Calculated properties

Within r²SCAN+U+rVV10, Li₂CaMnI₆ [R3, rhombohedral] is found to have an electron density of states mass of 6.4 m_e, an effective density of conduction states at 300 K of 4e+20 per cm³, a distance to the next conduction band of its spin of 0.03 eV, a hole mass of 3.5 m_e, a hole density of states mass of 8.4 m_e and an effective density of valence states at 300 K of 6.1e+20 per cm³.
Within r²SCAN, BaBiVO₅ [P1̄, triclinic] is found to have an electron density of states mass of 5.2 m_e, an effective density of conduction states at 300 K of 3e+20 per cm³, a distance to the next conduction band of 0.18 eV, a hole mass of 2.7 m_e, a hole density of states mass of 2.8 m_e and an effective density of valence states at 300 K of 1.2e+20 per cm³.
Within r²SCAN+rVV10, Tl₃Np₃ZrS₈ [R3̄m, rhombohedral] is found to have an electron density of states mass of 0.56 m_e, an effective density of conduction states at 300 K of 1e+19 per cm³, a distance to the next conduction band of its spin of 0.32 eV, a distance to the conduction bottom of the other spin of 0.35 eV, a hole mass of 0.82 m_e and a hole density of states mass of 1.1 m_e.
Within r²SCAN+rVV10, TlPbNdBr₆ [P3̄1c, trigonal] is found to have an electron density of states mass of 5.2 m_e, an effective density of conduction states at 300 K of 3e+20 per cm³, a distance to the next conduction band of 0.00 eV, a hole mass of 1.0 m_e, a hole density of states mass of 0.96 m_e and an effective density of valence states at 300 K of 2.4e+19 per cm³.
Within r²SCAN+rVV10, Bi₄SnS₇ [Cm, monoclinic] is found to have an electron density of states mass of 0.62 m_e, an effective density of conduction states at 300 K of 1.2e+19 per cm³, a distance to the next conduction band of 0.22 eV, a hole mass of 0.71 m_e, a hole density of states mass of 1.7 m_e and an effective density of valence states at 300 K of 5.5e+19 per cm³.
HgAsP [R3m] was studied in r²SCAN+rVV10, where its electron density of states mass equals 0.93 m_e, its effective density of conduction states at 300 K equals 2.2e+19 per cm³, its distance to the next conduction band equals 1.39 eV, its hole mass equals 0.32 m_e, its hole density of states mass equals 2.0 m_e and its effective density of valence states at 300 K equals 7e+19 per cm³.
Within r²SCAN, Rb₂KTl₃F₆ [C2/m, monoclinic] is found to have an electron density of states mass of 1.0 m_e, an effective density of conduction states at 300 K of 2.5e+19 per cm³, a distance to the next conduction band of 0.31 eV, a hole mass of 5.0 m_e, a hole density of states mass of 11 m_e and an effective density of valence states at 300 K of 9.5e+20 per cm³.
C9H11NO3S [P21/m] was studied in r²SCAN+rVV10, where its electron density of states mass equals 12 m_e, its effective density of conduction states at 300 K equals 1e+21 per cm³, its distance to the next conduction band equals 0.00 eV, its hole mass equals 21 m_e, its hole density of states mass equals 13 m_e and its effective density of valence states at 300 K equals 1.1e+21 per cm³.
Within r²SCAN+rVV10, ordered Cs₀.₅K₁.₅CuP [Pm, monoclinic] is found to have an electron density of states mass of 0.47 m_e, an effective density of conduction states at 300 K of 8e+18 per cm³, a distance to the next conduction band of 0.72 eV, a hole mass of 4.3 m_e, a hole density of states mass of 5.3 m_e and an effective density of valence states at 300 K of 3.1e+20 per cm³.
Within r²SCAN, CeZnPO [R-3m] is found to have an electron density of states mass of 9.1 m_e, an effective density of conduction states at 300 K of 6.9e+20 per cm³, a distance to the next conduction band of its spin of 0.00 eV, a hole mass of 29 m_e, a hole density of states mass of 18 m_e and an effective density of valence states at 300 K of 2e+21 per cm³.
NbO(N2H6)F5·H2O [Pnma] was studied in r²SCAN+rVV10, where its electron density of states mass equals 14 m_e, its effective density of conduction states at 300 K equals 1.2e+21 per cm³, its distance to the next conduction band equals 0.00 eV, its hole mass equals 8.7 m_e, its hole density of states mass equals 9.3 m_e and its effective density of valence states at 300 K equals 7.2e+20 per cm³.
Within r²SCAN, NaP₃O₈ [C2/m, monoclinic] is found to have an electron density of states mass of 0.84 m_e, an effective density of conduction states at 300 K of 1.9e+19 per cm³, a distance to the next conduction band of 1.74 eV, a hole mass of 1.7 m_e, a hole density of states mass of 2.4 m_e and an effective density of valence states at 300 K of 9.2e+19 per cm³.
Ag₅VO₄F₂ [Amm2, orthorhombic] was studied in r²SCAN, where its electron density of states mass equals 1.6 m_e, its effective density of conduction states at 300 K equals 5.2e+19 per cm³, its distance to the next conduction band equals 1.43 eV, its hole mass equals 2.4 m_e, its hole density of states mass equals 5.7 m_e and its effective density of valence states at 300 K equals 3.5e+20 per cm³.
Within r²SCAN, K₃PaSn₂O₆ [P3̄m1, trigonal] is found to have an electron density of states mass of 6.4 m_e, an effective density of conduction states at 300 K of 4e+20 per cm³, a distance to the next conduction band of 0.01 eV, a hole mass of 2.0 m_e, a hole density of states mass of 2.1 m_e and an effective density of valence states at 300 K of 7.5e+19 per cm³.
SnO(SeO₃) [Ima2, orthorhombic] was studied in r²SCAN, where its electron density of states mass equals 0.75 m_e, its effective density of conduction states at 300 K equals 1.6e+19 per cm³, its distance to the next conduction band equals 1.59 eV, its hole mass equals 2.0 m_e, its hole density of states mass equals 5.9 m_e and its effective density of valence states at 300 K equals 3.6e+20 per cm³.
K₂TlNpO₅ [Immm, orthorhombic] was studied in r²SCAN, where its electron density of states mass equals 20 m_e, its effective density of conduction states at 300 K equals 2.2e+21 per cm³, its distance to the next conduction band equals 0.55 eV, its hole mass equals 1.4 m_e, its hole density of states mass equals 3.1 m_e and its effective density of valence states at 300 K equals 1.4e+20 per cm³.